## Sn substituting for one Rh atom at a depth of 2.2 Å in Rh(111)
rev-vdW-DF2 results
height of Sn above the clean surface's top atoms: -2.10 Å
displacement of Sn from the lattice site: 0.06 Å
distance from Sn to the nearest Rh: 2.71 Å
Bader charge of Sn: 0.93 e
largest displacement of a host atom: 0.10 Å

## Sn_Si in NiSi2(111) (Si-terminated, top-plane site)
rev-vdW-DF2 results
height of Sn above the clean surface's top atoms: 0.64 Å
displacement of Sn from the lattice site: 0.64 Å
distance from Sn to the nearest Ni: 2.65 Å
distance from Sn to the nearest Si: 3.01 Å
Bader charge of Sn: 0.46 e
largest displacement of a host atom: 0.05 Å

## Sn in place of one Si atom 0.5 Å below the Si-terminated tetragonal MoSi2(112) surface
rev-vdW-DF2 results
height of Sn above the clean surface's top atoms: 0.05 Å
displacement of Sn from the lattice site: 0.52 Å
distance from Sn to the nearest Si: 2.82 Å
distance from Sn to the nearest Mo: 2.86 Å
Bader charge of Sn: 0.14 e
largest displacement of a host atom: 0.48 Å